compound, case, functional, remark, average bond length of 4-fold coordinated O at the negative polar surface [angstrom], average net Bader charge of O with 4 cation neighbors at the P− surface [e]
unsupported (111) nanosheet comprising 5 cationic layers of orthorhombic Pca21-HfO2, "polar axis [001], (1×2) surface cell of 90 Å² with 1 × (F⁻ adsorbed on the P+ surface, F substituted for O on the P− surface)", r²SCAN+rVV10, not checked against measurements, 2.18, -1.33